| Compound | Symmetry | Case | Method | Remark | Result |
|---|---|---|---|---|---|
| Ti2Ge3Si | C2221 | dilute Nb solute | r²SCAN | it replaces Ti | solution enthalpy at the solid solubility limit -0.07 eV; change in volume on solute incorporation 1.2 Å³ per solute atom |
| Ni3Sn4 | C2/m | dilute Fe solute | r²SCAN | it replaces Ni | solution enthalpy at the solid solubility limit 0.58 eV; change in volume on solute incorporation 4.1 Å³ per solute atom; μ_solute 2.6 μ_B |
| NiBi3 | Pnma, no. 62 | Si as a dilute alloying solute | r²SCAN+rVV10 | it replaces Bi | solution enthalpy at the solid solubility limit 2.15 eV; change in volume on solute incorporation -4.6 Å³ per solute atom |
| D0a Cu3Al | - | Ir as a dilute alloying solute | r²SCAN | it replaces Cu | solution enthalpy at the solid solubility limit 0.84 eV; change in volume on solute incorporation 3.4 Å³ per solute atom |
| Ti3SiC2 | P63/mmc, no. 194 | Hf as a dilute alloying solute | r²SCAN | it replaces Ti | solution enthalpy at the solid solubility limit 0.39 eV; change in volume on solute incorporation 4.3 Å³ per solute atom |
| full-Heusler MgPd2Sb | - | Cu as a dilute alloying solute | r²SCAN | it replaces Mg | solution enthalpy at the solid solubility limit 0.21 eV; change in volume on solute incorporation -5.3 Å³ per solute atom |
| hexagonal Mn3Sn | - | Ti as a dilute alloying solute | r²SCAN | it replaces Mn | solution enthalpy at the solid solubility limit 0.07 eV; change in volume on solute incorporation 1.6 Å³ per solute atom; μ_solute 1.2 μ_B |
| La2Ni2In | Pbam, no. 55 | Sn as a dilute alloying solute | r²SCAN | it replaces In | solution enthalpy at the solid solubility limit 0.28 eV; change in volume on solute incorporation -0.4 Å³ per solute atom |
| V2IrB2 | Pnnm, no. 58 | Mg as a dilute alloying solute | r²SCAN | it replaces V | solution enthalpy at the solid solubility limit 1.08 eV; change in volume on solute incorporation 3.1 Å³ per solute atom |
| Ti7NbN8 | Fm-3m | dilute Rh solute | r²SCAN | it replaces Nb | solution enthalpy at the solid solubility limit 2.67 eV; change in volume on solute incorporation -1.0 Å³ per solute atom |
| SrCuSn2 | Cmcm | dilute Mn solute | r²SCAN | it replaces Cu | solution enthalpy at the solid solubility limit 0.34 eV; change in volume on solute incorporation 8.4 Å³ per solute atom; μ_solute 3.9 μ_B |
| YMgCu4 | F-43m | dilute Si solute | r²SCAN | it replaces Cu | solution enthalpy at the solid solubility limit 0.53 eV; change in volume on solute incorporation 0.1 Å³ per solute atom |